First-principles data

## amorphous oxide with a metal composition of In:Ga:Zn = 2:1:3, O atom (bonded to 1 In and 3 Zn; 3.15 Å from the defect) at an O vacancy holding one H (charge -1; as H on metal; the missing O was bonded to 2 In and 2 Zn; nearest metals Zn at 1.8 Å, Zn at 1.9 Å, In at 2.4 Å, In at 3.1 Å and Zn at 3.5 Å)
DFT (r2SCAN) results
remark: not checked against measurements; a learned potential made the glass; the structure isn't a minimum in HSE06; it may ionize in a larger cell; metals trap two of the electrons, and in HSE06 such forms are almost never as stable as charge +1; without the cell's charged background, about 0.2 eV higher per unit of positive charge; with the core hole its sign may differ
initial-state O 1s binding-energy shift (relative to its element's mean in the defect-free film): -0.35 eV
initial-state O 1s binding-energy shift (relative to the same atom without the defect): 0.06 eV